AlN(0001), with three F for every four top Al atoms, surface Al atom (bonded to 3 N and F; 1.8 Å below the adsorbate-free surface's top heavy atom) beside intact adsorbed ZrCl4, coverage 1.00 per nm² / HSE06 ΔSCF on r²SCAN+rVV10 geometries (remark: its lab check passed, but had no case like this; the slab has an unscreened polarization field; the slab's own field lowers the top's lines by roughly 0.55 eV against the substrate's; a bond of the surface opens) / core-level Al 2p3/2 binding-energy shift (relative to the substrate's own line) 0.87 eV
Al2O3 (amorphous, 7.2 surface F per nm²), surface Al atom (bonded to 4 O and F; 6.3 Å below the adsorbate-free surface's top heavy atom) beside intact adsorbed MgCp2, coverage 0.90 per nm² / HSE06 ΔSCF on r²SCAN+rVV10 geometries (remark: its lab check passed, but had no case like this; one small patch, and a learned potential made the glass; the surface is metastable, as it has a lower form; partly dissociated, with a bond stretched by over 18%; a bond of the surface opens) / core-level Al 2p3/2 binding-energy shift (relative to the substrate's own line) -0.47 eV
pristine NiAl(110), surface Al atom (bonded to 6 Ni and 4 Al, and to Cl and W of the adsorbate; 0.1 Å above the adsorbate-free surface's top heavy atom) beside intact adsorbed WCl6, coverage 1.08 per nm² / RPBE ΔSCF on r²SCAN+rVV10 geometries (remark: its lab check passed, but had no case like this; partly dissociated, with a bond stretched by over 18%; may be in another magnetic state; at best metastable, as a reacted form is lower) / core-level Al 2p3/2 binding-energy shift (relative to the substrate's own line) 0.37 eV